Calculated properties

[TASK] Ga vacancy with added 2 H near the interface of SiO2 on the polar faces of GaN, SiO₂/GaN interface 1, gallium-polar (0001) orientation of the GaN, 3.3 Å into the GaN (remark: one site in one model; shallow levels aren't counted): equilibrium trap charge state with the Fermi level at Ev of GaN = 0.00 e, stable defect charge state at EF = EC of GaN = -1 e
[TASK] Ge on Ga's site with added H near the interface of Si3N4 on the polar faces of GaN, Si₃N₄/GaN interface 1, gallium-polar (0001) orientation of the GaN, 3.2 Å into the GaN (remark: one site in one model; shallow levels aren't counted; the passivant doesn't stay bonded at the defect): equilibrium trap charge state with the Fermi level at Ev of GaN = 2 e, stable defect charge state at EF = EC of GaN = 0.00 e
[TASK] oxygen vacancy near the Al₂SiO₅/GaN(0001) interface, d = 4.0 Å into a-Al₂SiO₅ from interface 1 (GaN Ga face (0001) / Al₂SiO₅), site bonded to 2×Al + 1×Si (remark: one site in one model; shallow levels aren't counted; a nearby site is lower; a lower state of another sort isn't counted; includes a wider rearrangement of the stack; a lower structure may be missing): equilibrium trap charge state with the Fermi level at Ev of GaN = 2 e, stable defect charge state at EF = EC of GaN = 0.00 e
[TASK] H-decorated V_Ga near the interface of Al₀.₂₅Ga₀.₇₅N grown pseudomorphically on GaN(0001), 4.2 Å into the Al0.25Ga0.75N from interface 1, the Ga face, (0001), of GaN against Al0.25Ga0.75N (remark: one site in one model; shallow levels aren't counted; a broken-symmetry spin state): equilibrium trap charge state with the Fermi level at Ev of GaN = 1 e, stable defect charge state at EF = EC of GaN = -2 e
[TASK] near-interface O_i at the GaN(0001)/Al₂O₃ interface, 2.2 Å into the GaN from interface 1, the Ga face, (0001), of GaN against Al2O3, bonded to 4 Ga at charge +2, bonded to 3 Ga at charge -2 (remark: one site in one model; shallow levels aren't counted; includes a wider rearrangement of the stack; the defect moves or rebonds away from this site; its depth differs with its charge): equilibrium trap charge state with the Fermi level at Ev of GaN = 2 e, stable defect charge state at EF = EC of GaN = -2 e
[r2SCAN] near-interface V_Ga at HfO₂/GaN(0001), 3.5 Å into the GaN from interface 1 (Ga-face (0001) GaN against HfO₂), site bonded to 4 N (remark: one site in one model; shallow levels aren't counted; the defect moves or rebonds away from this site; includes a wider rearrangement of the stack): equilibrium trap charge state with the Fermi level at Ev of GaN = 3 e, stable defect charge state at EF = EC of GaN = -3 e